Q: What does MS1 give for Pd_Cu in 3R-copper aluminum oxide (substitution level 1/16)?
A: The total magnetic moment per cell is 1 μB and the maximum atom-resolved spin moment is 0.382 μB.

Task: estimate the r²SCAN result for Li substituting for Zn in ZnTa2N4 (I41/amd) (1 in 4) (remark: doubtful).
Answer: total magnetic moment per cell 0.370 μB and maximum atom-resolved spin moment 0.036 μB

Q: What does PBEsol+SOC give for neutral V_K (4-fold site) in Fe2K6O5 (Cm) (26-atom supercell)?
A: The total magnetic moment per cell is 0.998 μB, the maximum atom-resolved spin moment is 3.269 μB and the largest magnitude of the atomic orbital moment μ_L is 0.075 μB.

Q: What does r²SCAN give for Zn_Al in AlIn2N4Sc (R3m) (substitution level 1/4)?
A: The total magnetic moment per cell is 1 μB and the maximum atom-resolved spin moment is 0.169 μB.

Q: What does TM give for neutral V_Ca (site 2 of 2) in Ca3MgO4 (P4/mmm) (32-atom supercell)?
A: The total magnetic moment per cell is 1.905 μB and the maximum atom-resolved spin moment is 0.499 μB.

Q: What does r²SCAN give for neutral V_Y in Cl6NaTl2Y (R-3) (40-atom supercell)?
A: The total magnetic moment per cell is 1 μB and the maximum atom-resolved spin moment is 0.274 μB.

Task: estimate the r²SCAN result for a neutral Cs vacancy in Cs2ReFBr5 (I4mm) (36-atom cell) (remark: not the ground state).
Answer: total magnetic moment per cell 11 μB and maximum atom-resolved spin moment 1.483 μB

Q: What does TASK give for Al_Sn in HfS4Sn (P-3m1) (25% Al-doped) (remark: doubtful: the moment doesn't fit the electron count, so bands are partly filled on this k-mesh)?
A: The total magnetic moment per cell is 0.513 μB and the maximum atom-resolved spin moment is 0.156 μB.

Task: estimate the r2SCAN+rVV10 result for Pb_Al in rhombohedral perovskite lanthanum aluminate (25% Pb-doped).
Answer: total magnetic moment per cell 1 μB and maximum atom-resolved spin moment 0.279 μB

Q: What does PBEsol+SOC give for Fe_Ti (site 1 of 2) in barium titanate (BaTiO3) (C2221) (substitution level 1/6)?
A: The total magnetic moment per cell is 2.003 μB, the maximum atom-resolved spin moment is 1.684 μB and the largest magnitude of the atomic orbital moment μ_L is 0.075 μB.

Task: estimate the mBEEF result for a neutral Al-on-As antisite (site 5 of 5) in In4Al2PAs5 (P3m1) (36-atom cell) (remark: doubtful).
Answer: total magnetic moment per cell 0.249 μB and maximum atom-resolved spin moment 0.018 μB

Task: estimate the r²SCAN result for Lu_Ca in CaHfO5Si (C2/c) (25% Lu-doped) (remark: doubtful: the moment doesn't fit the electron count, so bands are partly filled on this k-mesh).
Answer: total magnetic moment per cell 0.552 μB and maximum atom-resolved spin moment 0.050 μB

Q: What does r²SCAN give for neutral Te_Pd (site 3 of 5) in CrPd14Te (P4/mmm) (32-atom supercell) (remark: doubtful)?
A: The total magnetic moment per cell is 6.635 μB.

Task: estimate the PBEsol result for Ti_Sc in AlIn2N5Sc2 (R-3m) (substitution level 1/8) (remark: doubtful).
Answer: total magnetic moment per cell 0.116 μB and maximum atom-resolved spin moment 0.056 μB

Q: What does LDA give for a neutral H vacancy (site 3 of 4) in AgCN4H4 (P-1) (40-atom cell)?
A: The total magnetic moment per cell is 1 μB.

Task: estimate the PBEsol+SOC result for Au_Ge in post-perovskite magnesium metagermanate (Cmcm) (substitution level 1/6) (remark: doubtful: the moment doesn't fit the electron count, so bands are partly filled on this k-mesh).
Answer: total magnetic moment per cell 0.858 μB, maximum atom-resolved spin moment 0.330 μB and largest magnitude of the atomic orbital moment μ_L 0.070 μB

Task: estimate the PBE0-1/3 result for P_O in Ba2O6SnTi (Fm-3m) (4.17% P-doped).
Answer: total magnetic moment per cell 1 μB and maximum atom-resolved spin moment 0.378 μB

Task: estimate the RS-DDH result for Li substituting for Sc in zircon-type ScVO4 (I41/amd) (1 in 6) (remark: doubtful).
Answer: total magnetic moment per cell 2 μB

Task: estimate the r2SCAN+D3(BJ)-ATM result for Bi_Ge (site 2 of 3) in wollastonite-type calcium metagermanate (substitution level 1/6).
Answer: total magnetic moment per cell 1 μB and maximum atom-resolved spin moment 0.425 μB

Task: estimate the PBEsol result for In substituting for Sn in Ba3Sn2O7 (I4/mmm) (1 in 4).
Answer: total magnetic moment per cell 1 μB and maximum atom-resolved spin moment 0.137 μB

Task: estimate the PBE0-1/3 result for Ca substituting for Mg (site 1 of 2) in Mg2MoInO6 (R3) (1 in 8).
Answer: total magnetic moment per cell 4 μB and maximum atom-resolved spin moment 0.636 μB

Q: What does AM05+SOC give for P substituting for Te (next to 5 La and 1 Te) in La3NTe3 (C2/m) (16.7% P)?
A: The total magnetic moment per cell is 0.993 μB, the maximum atom-resolved spin moment is 0.181 μB and the largest magnitude of the atomic orbital moment μ_L is 0.010 μB.

Task: estimate the PBEsol result for neutral V_Fe in Ba3Fe2O9Sr (P-3m1) (45-atom supercell) (remark: not the ground state).
Answer: total magnetic moment per cell 20 μB and maximum atom-resolved spin moment 2.189 μB

Task: estimate the vdW-DF2 result for neutral V_Zn (site 2 of 3) in CdMg3O7Zn3 (Cm) (28-atom supercell).
Answer: total magnetic moment per cell 2 μB and maximum atom-resolved spin moment 0.474 μB